DFT results

In3GaAlSb5 in R3m, (11-20) surface, 4.5 Å film by PET-OMat-S (machine-learned potential) -> E_surf 0.33 J m⁻²
Cd5S4Se in R3m by PBE0 -> calculated widest band gap in the vicinity of the Fermi level 2.282 eV, calculated energy separation between the highest filled and lowest empty states 2.282 eV
LiCuO in I4/mmm, #139 by DFT-r2SCAN -> calculated bandgap 1.49 eV
(112̄0) ordered Mg₀.₄Cd₀.₂Zn₀.₄S surface in R3m, #160, 7.9 Å film by DFT-PBE -> ionization potential 6.09 eV
CaSi, thin (001)-oriented layer, about 10 Å thick, with Ba for the outermost Ca by DFT-PBE -> calculated bandgap 0.00 eV
TiNb₂MoSi₈ in C222, #21, Ga substituting for Si (Ga(Si)) (next to 1 Mo, 3 Nb, 9 Si and 1 Ti), 1 in 16 by rev-vdW-DF2 (remark: doubtful: it includes the strain energy of another functional's geometry) -> energy of substitution 0.20 eV
NbWGe₂Si₂ in C2/m, #12 by DFT-PBEsol -> heat of formation -0.36 eV/atom
Cs₂PbGeCl₆ in Fm3̄m, #225 by DFT-HSE06 -> calculated bandgap 1.92 eV
ZrTiO4 in Pmn21 by DFT-PBEsol -> heat of formation -3.21 eV/atom; vs lab value: ZrTiO4 (Pbcn): formation enthalpy -2024.1 kJ/mol (298 K)
TiSe2, Hf substituting for Ti in a sheet, 8.33% Hf by DFT-PBE -> height difference Δz between the highest and lowest atoms 3.157 Å, mean distance between the dopant and its 6 nearest neighbours 2.655 Å, relative variation of the area per atom 1.320 %
K2TaNbO6 in P4/mmm by DFT-PBEsol -> calculated bandgap 1.76 eV; vs lab value: KTa0.5Nb0.5O3 (alloy): band gap 3.6 eV
CaGaGe in P6₃/mmc, #194 by DFT-PBE -> D(E) averaged from about 0.4 eV below to about 0.4 eV above E_F 0.191 states/eV per atom